Calculated properties

## Ta2Mo2S3Se5 in P3m1, neutral Ta vacancy (next to 3 S and 3 Se), 36-atom cell
SCAN results
density of states within about 0.4 eV of the Fermi level: 0.281 states/eV per atom

## Mg₄Sc₅Au in P4/mmm, neutral gold vacancy (V_Au), supercell of 40 atoms
HSE06 results
density of states within about 0.4 eV of the Fermi level: 0.702 states/eV per atom

## SrPt₂ZnIn in I4̄m2, mercury dopant on a zinc site (Hg_Zn), sublattice concentration 1/5
r²SCAN+SOC results
density of states within about 0.4 eV of the Fermi level: 0.422 states/eV per atom

## IrPt₃Sb₈ in R3̄, neutral antimony vacancy (V_Sb) (next to 3 Pt and 1 Sb), supercell of 24 atoms
rMS-RPBEl results
density of states within about 0.4 eV of the Fermi level: 0.399 states/eV per atom